First-principles data

GGA-PBE predicts that fluorite-type cobalt disilicide has a density of states within about 0.2 eV of the Fermi level of 0.353 states/eV per atom and a mean Fermi velocity of 7.348 10⁵ m/s.

GGA-PBEsol gives ZrNiCu [P-62m] a density of states within about 0.2 eV of the Fermi level of 0.753 states/eV per atom.

PBE+D3(BJ) gives an isolated sheet of Sr2CuO2I2 (-0.5% biaxial strain in its plane) (remark: doubtful) a density of states within about 0.2 eV of the Fermi level of 0.132 states/eV per atom.

TPSS predicts that RuMoN2 [P-6m2] (on the lattice of TiMoN2) has a density of states within about 0.2 eV of the Fermi level of 0.807 states/eV per atom and a mean Fermi velocity of 3.275 10⁵ m/s.

r²SCAN+D3(BJ) gives InAl [R-3m] a density of states within about 0.2 eV of the Fermi level of 0.421 states/eV per atom and a mean Fermi velocity of 14.17 10⁵ m/s.

r²SCAN predicts that PtMoTe4 [P-3m1] (remark: doubtful) has a density of states within about 0.2 eV of the Fermi level of 0.488 states/eV per atom.

GGA-PBE predicts that NiCdZnO3 [Imm2] has a density of states within about 0.2 eV of the Fermi level of 0.241 states/eV per atom, a spin polarisation near the Fermi level of -90.46 % and a largest spin moment on one atom of 1.536 μB.

vdW-DF-C09 gives D022 TaAl3 [I4/mmm] (at 16 GPa) a density of states within about 0.2 eV of the Fermi level of 0.127 states/eV per atom.

GGA-PBEsol gives kesterite copper nickel tin selenide (+1.5% biaxial strain in the (110) plane, other dimensions held) a density of states within about 0.2 eV of the Fermi level of 0.733 states/eV per atom, an energy relative to the unstrained cell of 4.713 meV/atom and a mean in-plane stress, positive in tension of 2.235 GPa.

GGA-PBEsol predicts that MoAg [R-3m] has a density of states within about 0.2 eV of the Fermi level of 0.753 states/eV per atom and a mean Fermi velocity of 5.921 10⁵ m/s.

MS2 predicts that RhCo [P-6m2] (-1% biaxial strain in the (0001) plane) has a density of states within about 0.2 eV of the Fermi level of 0.963 states/eV per atom, a mean Fermi velocity of 4.043 10⁵ m/s, a spin polarisation near the Fermi level of -45.85 % and a largest spin moment on one atom of 2.106 μB.

GGA-PBEsol predicts that BeGeCTe [I212121] (remark: doubtful) has a density of states within about 0.2 eV of the Fermi level of 0.160 states/eV per atom.

RPBE gives tantalum diarsenide [P6222] a density of states within about 0.2 eV of the Fermi level of 0.574 states/eV per atom.

r²SCAN gives Pb2GeGa5 [P3m1] (on the lattice of Sn2GeGa5) (remark: doubtful) a density of states within about 0.2 eV of the Fermi level of 0.352 states/eV per atom.

GGA-PBEsol gives AISe [R-3m] a density of states within about 0.2 eV of the Fermi level of 0.361 states/eV per atom and a mean Fermi velocity of 4.811 10⁵ m/s.

GGA-PBEsol gives In3AsSb2 [P3m1] (+1% biaxial strain in the (0001) plane) a density of states within about 0.2 eV of the Fermi level of 0.045 states/eV per atom, an energy relative to the unstrained cell of 1.853 meV/atom and a mean in-plane stress, positive in tension of 0.901 GPa.